substitutional C impurity (Ge or Si site) at the Ge-on-Si(111) interface, 1.95×10¹⁴ per cm² by HSE06 => interfacial segregation energy (Si bulk reference) -0.07 eV, interfacial segregation energy (Ge bulk reference) -0.23 eV, E(impurity in Ge) − E(impurity in Si) 0.16 eV
Bi in place of Si at the interface of NiSi2(110) on Si(110), 0.8×10¹⁴ per cm² by r²SCAN (remark: an idealized interface; this method failed its lab check) => interfacial segregation energy (Si bulk reference) -0.51 eV, interfacial segregation energy relative to bulk NiSi₂ -1.59 eV, n-SBH shift relative to the undoped interface -0.06 eV
Te in place of Ge at the interface of NiGe(101) on Ge(111), 1.79×10¹⁴ per cm² by HSE06 (remark: the reference site may not be converged; an idealized interface; the same calculation in r2SCAN failed its lab check) => interfacial segregation energy (Ge bulk reference) -2.69 eV, interfacial segregation energy relative to bulk NiGe -1.23 eV, partition energy in NiGe relative to Ge -1.46 eV
Sc in place of Ni at the interface of NiSi2(110) on Si(110), 1.59×10¹⁴ per cm² by r²SCAN (remark: another sort of site lies lower; a lone dopant may differ; an idealized interface; this method failed its lab check) => interfacial segregation energy relative to bulk NiSi₂ -1.55 eV, n-SBH shift relative to the undoped interface -0.16 eV
substitutional As on the Si site at the WSi₂(110)/Si(001) interface, 1.12×10¹⁴ per cm² by r²SCAN (remark: a nearly equal site gives another shift; the reference site may not be converged; an idealized interface; this method failed its lab check) => interfacial segregation energy (Si bulk reference) -0.76 eV, interfacial segregation energy relative to bulk WSi₂ -1.45 eV, partition energy in WSi₂ relative to Si 0.69 eV
F_i at the C49-TiSi₂(010)/Si₀.₅Ge₀.₅(001) interface, 0.81×10¹⁴ per cm² by r²SCAN (remark: another sort of site lies lower; an idealized interface; this method failed its lab check) => interfacial segregation energy relative to bulk Si₀.₅Ge₀.₅ -1.84 eV, ΔE_seg from C49-TiSi₂ -3.77 eV, n-SBH shift relative to the undoped interface 0.04 eV
nickel replacing titanium at the interface of TiC(111) with 4H-SiC(0001), 3.05×10¹⁴ per cm² by HSE06 (remark: a lone dopant may differ; an idealized interface; the same calculation in r2SCAN failed its lab check on Si and Ge) => interfacial segregation energy relative to bulk TiC -2.09 eV, n-SBH shift relative to the undoped interface -0.22 eV
Pb incorporated on Ge or Si sites at the boundary between the Si₀.₇₅Ge₀.₂₅ layer and the underlying Si(001), 1.69×10¹⁴ per cm² by r²SCAN (remark: the alloy is an ordered stand-in) => interfacial segregation energy (Si bulk reference) -0.03 eV, interfacial segregation energy relative to bulk Si₀.₇₅Ge₀.₂₅ -0.01 eV, partition energy in Si₀.₇₅Ge₀.₂₅ relative to Si -0.02 eV, change in the band offsets of Si₀.₇₅Ge₀.₂₅ relative to Si 0.00 eV
substitutional Be on the Al or Ga site at the AlAs/GaAs(001) heterointerface, 1.56×10¹⁴ per cm² by r²SCAN => interfacial segregation energy relative to bulk GaAs 0.06 eV, interfacial segregation energy relative to bulk AlAs -0.34 eV, partition energy in AlAs relative to GaAs 0.39 eV
N in place of Si at the interface of MoSi2(001) on Si(110), 1.59×10¹⁴ per cm² by HSE06 (remark: another sort of site lies lower; the contact is strongly strained; the reference site may not be converged; a lone dopant may differ; an idealized interface; the same calculation in r2SCAN failed its lab check) => interfacial segregation energy (Si bulk reference) -1.99 eV, interfacial segregation energy relative to bulk MoSi₂ -4.48 eV, partition energy in MoSi₂ relative to Si 2.49 eV
Mo substituting for Ni at the NiSi₀.₅Ge₀.₅(010)/Si₀.₅Ge₀.₅(001) interface, 1.62×10¹⁴ per cm² by r²SCAN (remark: an idealized interface; this method failed its lab check) => interfacial segregation energy relative to bulk NiSi₀.₅Ge₀.₅ -0.31 eV, n-SBH shift relative to the undoped interface 0.01 eV
germanium replacing silicon at the interface of TiC(111) with 4H-SiC(0001̄), 3.05×10¹⁴ per cm² by HSE06 (remark: an idealized interface; the same calculation in r2SCAN failed its lab check on Si and Ge) => dopant energy at the interface minus that in bulk 4H-SiC 0.03 eV, n-SBH shift relative to the undoped interface -0.02 eV
substitutional S on the Si site at the NiSi(101)/Si(111) interface, 1.95×10¹⁴ per cm² by HSE06 (remark: an idealized interface; the same calculation in r2SCAN failed its lab check) => interfacial segregation energy (Si bulk reference) -3.26 eV, interfacial segregation energy relative to bulk NiSi -2.61 eV, partition energy in NiSi relative to Si -0.65 eV, n-SBH shift relative to the undoped interface -0.12 eV
Zr_Ti substitutional defect at the interface between TiSi(111) and Si(001), 1.12×10¹⁴ per cm² by HSE06 (remark: an idealized interface; the same calculation in r2SCAN failed its lab check) => interfacial segregation energy relative to bulk TiSi -0.43 eV, n-SBH shift relative to the undoped interface -0.01 eV
platinum substitution for nickel at the NiGe(001)/Ge(001) interface, 1.03×10¹⁴ per cm² by r²SCAN (remark: the contact is strongly strained; an idealized interface; this method failed its lab check) => interfacial segregation energy relative to bulk NiGe -0.18 eV
As impurity on the P site at the Au(001)/InP(001) interface, 1.43×10¹⁴ per cm² by HSE06 (remark: an idealized interface; the same calculation in r2SCAN failed its lab check on Si and Ge) => interfacial segregation energy relative to bulk InP -0.06 eV, n-SBH shift relative to the undoped interface 0.00 eV
F as an interstitial at the interface of NiSi(001) on Si(001), 1.12×10¹⁴ per cm² by HSE06 (remark: another sort of site lies lower; a nearly equal site gives another shift; the contact is strongly strained; an idealized interface; the same calculation in r2SCAN failed its lab check) => interfacial segregation energy (Si bulk reference) -2.06 eV, interfacial segregation energy relative to bulk NiSi -3.66 eV, partition energy in NiSi relative to Si 1.60 eV
substitutional P on the Si site at the TiSi(001)/Si(111) interface, 0.49×10¹⁴ per cm² by r²SCAN (remark: the contact is strongly strained; an idealized interface; this method failed its lab check) => interfacial segregation energy (Si bulk reference) -1.34 eV, interfacial segregation energy relative to bulk TiSi -0.58 eV
Bi incorporated on Ge or Si sites at the boundary between the Si₀.₅Ge₀.₅ layer and the underlying Si(001), 1.69×10¹⁴ per cm² by r²SCAN (remark: the alloy is an ordered stand-in) => interfacial segregation energy (Si bulk reference) -0.01 eV, interfacial segregation energy relative to bulk Si₀.₅Ge₀.₅ -0.04 eV, partition energy in Si₀.₅Ge₀.₅ relative to Si 0.04 eV
sulfur occupying the germanium site at the interface of GaAs grown on (001)-oriented germanium, 0.78×10¹⁴ per cm² by r²SCAN => interfacial segregation energy (Ge bulk reference) -0.73 eV, change in the band offsets of GaAs relative to Ge 0.20 eV
N substituting for As at the Al(001)/GaAs(001) interface, As-terminated, 1.56×10¹⁴ per cm² by r²SCAN (remark: an idealized interface; this method failed its lab check on Si and Ge) => interfacial segregation energy relative to bulk GaAs -0.76 eV, n-SBH shift relative to the undoped interface -0.13 eV
As_Si at the Mo(110)/4H-SiC(0001) interface, 1.22×10¹⁴ per cm² by r²SCAN (remark: the reference site may not be converged; a lone dopant may differ; an idealized interface; this method failed its lab check on Si and Ge) => dopant energy at the interface minus that in bulk 4H-SiC -2.31 eV
boron replacing silicon at the interface of TiC(111) with 4H-SiC(0001), 3.05×10¹⁴ per cm² by HSE06 (remark: the reference site may not be converged; a lone dopant may differ; an idealized interface; the same calculation in r2SCAN failed its lab check on Si and Ge) => dopant energy at the interface minus that in bulk 4H-SiC -2.12 eV
Sc in place of Ni at the interface of NiSi(001) on Si(001), 1.12×10¹⁴ per cm² by HSE06 (remark: another sort of site lies lower; a nearly equal site gives another shift; the contact is strongly strained; an idealized interface; the same calculation in r2SCAN failed its lab check) => interfacial segregation energy relative to bulk NiSi -2.65 eV
carbon occupying the germanium site at the interface of GeO₂ grown on (001)-oriented germanium, 1.55×10¹⁴ per cm² by r²SCAN (remark: an idealized interface; this method failed its lab check) => interfacial segregation energy (Ge bulk reference) -0.79 eV, upward shift of the GeO₂ band edges relative to germanium caused by the dopant 0.02 eV
substitutional Sn on the Ga or In site at the In₀.₅Ga₀.₅P/GaAs(001) heterointerface, 1.56×10¹⁴ per cm² by r²SCAN => interfacial segregation energy relative to bulk GaAs -0.07 eV, interfacial segregation energy relative to bulk In₀.₅Ga₀.₅P -0.09 eV, partition energy in In₀.₅Ga₀.₅P relative to GaAs 0.02 eV
In in place of Si at the interface of SiO2 on Si(001), rough model, 1.69×10¹⁴ per cm² by r²SCAN (remark: an idealized interface; this method failed its lab check) => interfacial segregation energy (Si bulk reference) -0.42 eV
B_Si at the NiSi(001)/Si(001) interface, 1.12×10¹⁴ per cm² by HSE06 (remark: another sort of site lies lower; the contact is strongly strained; an idealized interface; the same calculation in r2SCAN failed its lab check) => interfacial segregation energy (Si bulk reference) -1.08 eV, interfacial segregation energy relative to bulk NiSi -1.68 eV, partition energy in NiSi relative to Si 0.60 eV
Al in place of Ge or Si at the interface of Si0.5Ge0.5 on Si(001), 1.69×10¹⁴ per cm² by r²SCAN (remark: the alloy is an ordered stand-in) => interfacial segregation energy (Si bulk reference) -0.34 eV, interfacial segregation energy relative to bulk Si₀.₅Ge₀.₅ 0.06 eV, partition energy in Si₀.₅Ge₀.₅ relative to Si -0.40 eV
S substituting for N at the Pt(001)/GaN(0001) interface, 1.42×10¹⁴ per cm² by r²SCAN (remark: the reference site may not be converged; a lone dopant may differ; an idealized interface; this method failed its lab check on Si and Ge) => interfacial segregation energy relative to bulk GaN -1.94 eV
interfacial As occupying the Si site in the C54-TiSi₂(311)/Si(111) contact, 0.43×10¹⁴ per cm² by r²SCAN (remark: the contact is strongly strained; an idealized interface; this method failed its lab check) => interfacial segregation energy (Si bulk reference) -0.72 eV, E_interface − E_bulk(C54-TiSi₂) of the dopant -0.18 eV
Al impurity on the Ga site at the Pd(001)/GaAs(001) interface, 1.56×10¹⁴ per cm² by r²SCAN (remark: an idealized interface; this method failed its lab check on Si and Ge) => interfacial segregation energy relative to bulk GaAs -0.16 eV, n-SBH shift relative to the undoped interface -0.01 eV